1. NiCuBe₂ (No. 225): DFT (r2SCAN) solar-weighted absorptance of a planar surface 23 %, LSPR quality factor −ε′/ε″ (λ = 800 nm) 3.34, optical reflectance for 800 nm light 89 %, visible light transmission (VLT) at 10 nm film thickness 42 %
2. Ba₂Sb (No. 139): r2SCAN+rVV10 solar-weighted absorptance of a planar surface 68 %, LSPR quality factor −ε′/ε″ (λ = 1550 nm) 0.00, optical reflectance for 1550 nm light 38 %, visible light transmission (VLT) at 10 nm film thickness 40 %, ΔR between polarizations at 1550 nm 4 points, ratio of the second-largest to the largest principal plasma energy 1
3. Mg2GaN (P63/mmc): r2SCAN+rVV10 solar-weighted absorptance of a planar surface 37 %, LSPR quality factor −ε′/ε″ (λ = 633 nm) 1.52, optical reflectance for 633 nm light 63 %, visible light transmission (VLT) at 10 nm film thickness 58 %, ΔR between polarizations at 633 nm 60 points
4. Y₂Mo₃Si₄ (No. 14): DFT (r2SCAN) solar-weighted absorptance of a planar surface 48 %, LSPR quality factor −ε′/ε″ (λ = 250 nm) 0.00, optical reflectance for 250 nm light 41 %, visible light transmission (VLT) at 10 nm film thickness 24 %, ΔR between polarizations at 250 nm 3 points, ratio of the second-largest to the largest principal plasma energy 0.96
5. Ni₃GeSb (No. 187): DFT (r2SCAN) solar-weighted absorptance of a planar surface 46 %, LSPR quality factor −ε′/ε″ (λ = 532 nm) 0.00, optical reflectance for 532 nm light 41 %, visible light transmission (VLT) at 10 nm film thickness 37 %, ΔR between polarizations at 532 nm 1 points
6. CsRu₂Sb₂ (No. 139): DFT (r2SCAN) solar-weighted absorptance of a planar surface 58 %, LSPR quality factor −ε′/ε″ (λ = 633 nm) 0.00, optical reflectance for 633 nm light 43 %, visible light transmission (VLT) at 10 nm film thickness 27 %, ΔR between polarizations at 633 nm 1 points, imaginary part of the interband dielectric function averaged over 800–2500 nm 10.0
7. Ti₂SnSb₃ (No. 42): DFT (r2SCAN) solar-weighted absorptance of a planar surface 44 %, LSPR quality factor −ε′/ε″ (λ = 633 nm) 0.00, optical reflectance for 633 nm light 54 %, visible light transmission (VLT) at 10 nm film thickness 17 %
8. KPt₆B₄ (No. 164): DFT (r2SCAN) solar-weighted absorptance of a planar surface 46 %, LSPR quality factor −ε′/ε″ (λ = 633 nm) 0.03, optical reflectance for 633 nm light 48 %, visible light transmission (VLT) at 10 nm film thickness 34 %
9. LiCaAl₄ (No. 216): DFT (r2SCAN) solar-weighted absorptance of a planar surface 30 %, LSPR quality factor −ε′/ε″ (λ = 633 nm) 0.82, optical reflectance for 633 nm light 68 %, visible light transmission (VLT) at 10 nm film thickness 32 %, ΔR between polarizations at 633 nm 0 points, ratio of the second-largest to the largest principal plasma energy 1
10. Nb₃Si₂ (No. 127): DFT (r2SCAN) solar-weighted absorptance of a planar surface 43 %, LSPR quality factor −ε′/ε″ (λ = 633 nm) 0.00, optical reflectance for 633 nm light 55 %, ΔR between polarizations at 633 nm 0 points, ratio of the second-largest to the largest principal plasma energy 1
11. V₂Pd (No. 129): DFT (r2SCAN) solar-weighted absorptance of a planar surface 36 %, LSPR quality factor −ε′/ε″ (λ = 633 nm) 0.10, optical reflectance for 633 nm light 63 %, visible light transmission (VLT) at 10 nm film thickness 15 %, ΔR between polarizations at 633 nm 3 points, imaginary part of the interband dielectric function averaged over 800–2500 nm 51.8
12. Sc2RhO2 (I4/mmm): r2SCAN+rVV10 solar-weighted absorptance of a planar surface 58 %, LSPR quality factor −ε′/ε″ (λ = 633 nm) 0.00, optical reflectance for 633 nm light 26 %, ΔR between polarizations at 633 nm 2 points
13. TiWP2 (P63/mmc), wavelength: 633, thickness: 10: DFT (PBEsol) solar-weighted absorptance of a planar surface 47 %, T_vis (10 nm film) 21 %, width of the hyperbolic energy window 0.00 eV
14. Sr2Mg3Hg (R-3m): DFT (r2SCAN) solar-weighted absorptance of a planar surface 25 %, LSPR quality factor −ε′/ε″ (λ = 633 nm) 1.86, optical reflectance for 633 nm light 79 %, visible light transmission (VLT) at 10 nm film thickness 49 %, ΔR between polarizations at 633 nm 2 points
15. MgPd₂Zn (No. 139): DFT (r2SCAN) solar-weighted absorptance of a planar surface 30 %, LSPR quality factor −ε′/ε″ (λ = 633 nm) 0.75, optical reflectance for 633 nm light 66 %, visible light transmission (VLT) at 10 nm film thickness 38 %, ΔR between polarizations at 633 nm 21 points, ratio of the second-largest to the largest principal plasma energy 0.68
16. Y₇In₃C₂ (No. 65): DFT (r2SCAN) solar-weighted absorptance of a planar surface 52 %, LSPR quality factor −ε′/ε″ (λ = 633 nm) 0.00, optical reflectance for 633 nm light 50 %, visible light transmission (VLT) at 10 nm film thickness 23 %, ΔR between polarizations at 633 nm 8 points, imaginary part of the interband dielectric function averaged over 800–2500 nm 16.3
17. Ba2TlSn4Bi (R-3m): r2SCAN+rVV10 solar-weighted absorptance of a planar surface 36 %, LSPR quality factor −ε′/ε″ (λ = 633 nm) 0.24, optical reflectance for 633 nm light 61 %, visible light transmission (VLT) at 10 nm film thickness 22 %, ΔR between polarizations at 633 nm 6 points, ratio of the second-largest to the largest principal plasma energy 1
18. NaPdGa (Pnma): DFT (r2SCAN) solar-weighted absorptance of a planar surface 31 %, LSPR quality factor −ε′/ε″ (λ = 633 nm) 1.01, optical reflectance for 633 nm light 71 %, visible light transmission (VLT) at 10 nm film thickness 35 %, ΔR between polarizations at 633 nm 13 points
19. Li₂PtAl (No. 216): DFT (r2SCAN) solar-weighted absorptance of a planar surface 20 %, LSPR quality factor −ε′/ε″ (λ = 633 nm) 2.46, optical reflectance for 633 nm light 84 %, visible light transmission (VLT) at 10 nm film thickness 42 %, ΔR between polarizations at 633 nm 0 points, ratio of the second-largest to the largest principal plasma energy 1
20. PdCdSb (No. 216): DFT (r2SCAN) solar-weighted absorptance of a planar surface 41 %, LSPR quality factor −ε′/ε″ (λ = 633 nm) 0.00, optical reflectance for 633 nm light 41 %, visible light transmission (VLT) at 10 nm film thickness 32 %, ΔR between polarizations at 633 nm 0 points, ratio of the second-largest to the largest principal plasma energy 1
21. CsCl-type LuCu: DFT (r2SCAN) solar-weighted absorptance of a planar surface 34 %, LSPR quality factor −ε′/ε″ (λ = 555 nm) 0.42, optical reflectance for 555 nm light 45 %, visible light transmission (VLT) at 10 nm film thickness 54 %, ΔR between polarizations at 555 nm 0 points, ratio of the second-largest to the largest principal plasma energy 1
22. PdGaAl (No. 62): DFT (r2SCAN) solar-weighted absorptance of a planar surface 19 %, LSPR quality factor −ε′/ε″ (λ = 633 nm) 3.65, optical reflectance for 633 nm light 88 %, visible light transmission (VLT) at 10 nm film thickness 53 %, ΔR between polarizations at 633 nm 1 points
23. MgZn2-type BaMg₂: DFT (r2SCAN) solar-weighted absorptance of a planar surface 32 %, LSPR quality factor −ε′/ε″ (λ = 555 nm) 1.00, optical reflectance for 555 nm light 67 %, visible light transmission (VLT) at 10 nm film thickness 39 %, ΔR between polarizations at 555 nm 5 points
24. BaAl2 (Fd-3m): r2SCAN+rVV10 solar-weighted absorptance of a planar surface 37 %, LSPR quality factor −ε′/ε″ (λ = 633 nm) 0.45, optical reflectance for 633 nm light 62 %, visible light transmission (VLT) at 10 nm film thickness 24 %, ΔR between polarizations at 633 nm 0 points, ratio of the second-largest to the largest principal plasma energy 1